Computed values

We ran r2SCAN on the Zr-Ni-Zn compound ZrNi4Zn [F-43m] and found that its electronic density of states near the Fermi level (within about 0.2 eV) is 0.584 states/eV per atom.

When Sr2HfNbO6 [Pmmm] is calculated with LAK, the electronic density of states near the Fermi level (within about 0.2 eV) is 0.250 states/eV per atom.

When TaNi3GeSi3 [Pm] (+1.5% biaxial strain in the (001) plane, other dimensions held) is calculated with PBE, the electronic density of states near the Fermi level (within about 0.2 eV) is 0.438 states/eV per atom, the energy relative to the unstrained structure is 6.621 meV per atom and the average in-plane stress (σ_xx + σ_yy)/2 (tensile > 0) is 4.610 GPa.

When vanadium molybdenum nitride (VMoN2) [P-3m1] is calculated with PBEsol, the electronic density of states near the Fermi level (within about 0.2 eV) is 0.465 states/eV per atom.

We ran LDA on AgCu4 [C2/m] (+1% biaxial strain in the (100) plane) and found that its electronic density of states near the Fermi level (within about 0.2 eV) is 0.299 states/eV per atom.

We ran rev-vdW-DF2 on Ge2Ga2S5 [P-3m1] and found that its electronic density of states near the Fermi level (within about 0.2 eV) is 0.096 states/eV per atom.

When the Au-Sn compound AuSn4 [Ccce] (+2.4% uniaxial deformation along [001], cell otherwise fixed) is calculated with LDA, the electronic density of states near the Fermi level (within about 0.2 eV) is 0.444 states/eV per atom and the uniaxial stress σ (positive in tension) is 2.332 GPa.

When alpha-Fe is calculated with PBE, the electronic density of states near the Fermi level (within about 0.2 eV) is 0.963 states/eV per atom, the average Fermi velocity is 3.947 10⁵ m/s, the spin polarization near E_F is 47.38 %, the maximum local spin moment is 2.232 Bohr magnetons, the G_VRH is 81.28 GPa and the aggregate Young's modulus Y (VRH) is 212.8 GPa. Experimentally, it has an ordered moment of 2.2 μB (bcc, for Fe, 0 K, neutron diffraction), a shear modulus of 84 GPa (α, bcc) and a Young's modulus of 211.4 GPa (bcc).